Computed values

compound; space group; system; theory; V/N [Å³/atom]
Re₂MoNaO₆; #2; -; r2SCAN; 11.0
TiSrBaF₆; #156; -; r2SCAN+U; 15.7
LaSr₂O₃; #164; -; r2SCAN; 17.1
PdC; #147; -; r2SCAN+rVV10; 11.8
Ti2NbMo; Immm; -; r2SCAN; 16.8
SnPbTe₂; #166; -; r2SCAN+rVV10; 33.0
ZrHfNi₂S₆; #12; -; r2SCAN+rVV10; 22.3
LuRhO3; C2/c; no spin; r2SCAN; 12.2